trigonal CsKTeSe (P3m1) was studied in DFT (r2SCAN), where its harmonic average of the effective mass of holes over crystal directions equals 1.879 m₀.
Within DFT-PBEsol, PbZn3Se3Te (Pmm2) is found to have a harmonic average of the effective mass of holes over crystal directions of 0.744 m₀.
Sr2NaAuO4 (P4/mmm) was studied in hybrid DFT (HSE06) (remark: doubtful: two programs disagree under PBEsol), where its harmonic average of the effective mass of holes over crystal directions equals 1.346 m₀.
Within MS2, Al2CS (I-42d) (remark: doubtful) is found to have a harmonic average of the effective mass of holes over crystal directions of 0.523 m₀.
orthorhombic CsO2Cl (Cmcm) ((100) in-plane biaxial strain of +1.5%) was studied in mTASK, where its harmonic average of the effective mass of holes over crystal directions equals 3.037 m₀.
Within rVV10, triclinic C13H17I2N5O2Pt (P-1) is found to have a harmonic average of the effective mass of holes over crystal directions of 2.328 m₀.
tetragonal barium zirconate (BaZrO3) (I4/mcm) (shear strain of +6.75% between the [100] and [001] directions) was studied in DFT (r2SCAN) (remark: doubtful), where its harmonic average of the effective mass of holes over crystal directions equals 1.684 m₀.
Within DFT (r2SCAN), rhombohedral KGaC2O6 (R-3) (remark: doubtful) is found to have a harmonic average of the effective mass of holes over crystal directions of 4.217 m₀.
Within optB88-vdW, tetragonal Ag2MgSiO4 (I-4) (P = 8 GPa) (remark: doubtful) is found to have a harmonic average of the effective mass of holes over crystal directions of 2.452 m₀.
Within r²SCAN+rVV10, RbKSrCr2O8 (R3m) (+4.5% biaxial strain in the (0001) plane, other dimensions held) (remark: doubtful) is found to have a harmonic average of the effective mass of holes over crystal directions of 3.332 m₀.
Pb2CdO3 (I4/mmm) was studied in DFT (r2SCAN), where its harmonic average of the effective mass of holes over crystal directions equals 0.496 m₀.
trigonal HfMo2S8 (P-3m1) was studied in SCAN (remark: doubtful), where its harmonic average of the effective mass of holes over crystal directions equals 0.821 m₀.
orthorhombic Al4GaNP4 (Imm2) (+2% uniaxial deformation along [001]) was studied in TASK, where its harmonic average of the effective mass of holes over crystal directions equals 0.428 m₀.
Within DFT (r2SCAN), trigonal Mg5ZnSe3Te3 (P3m1) ((11-20) in-plane biaxial strain of -0.75%) is found to have a harmonic average of the effective mass of holes over crystal directions of 0.410 m₀, an elastic strain energy of 0.705 meV per atom and an average of the two in-plane principal stresses (tension taken as positive) of -0.518 GPa.
rhombohedral CdBi2S4 (R-3m) (-0.75% uniaxial deformation along [1-100]) was studied in r²SCAN+D3(BJ), where its harmonic average of the effective mass of holes over crystal directions equals 1.440 m₀, its elastic strain energy equals 0.365 meV per atom and its stress along the uniaxial loading direction (positive for tension) equals -0.588 GPa.
cubic methane (CH4) (I-43m) (P = 1 GPa) was studied in vdW-DF (remark: doubtful), where its harmonic average of the effective mass of holes over crystal directions equals 1.957 m₀.